{"formula": "Rb2Li2SiO4", "sg": "P-1, triclinic", "case": "Rb-site vacancy (V_Rb), Wyckoff 2i, at 0.03 0.15 0.27 in direct coordinates", "xc": "r2SCAN with HSE06 band edges", "remark": "further charges may be stable", "number of unpaired electrons (q = 0)": 1, "number of unpaired electrons (q = -1)": 0.00}
{"formula": "RuTe2", "sg": "Pa-3", "case": "Te vacancy", "xc": "r2SCAN with HSE06 band edges", "number of unpaired electrons (q = +2)": 0.00, "number of unpaired electrons (q = +1)": 1, "number of unpaired electrons (q = 0)": 0.00}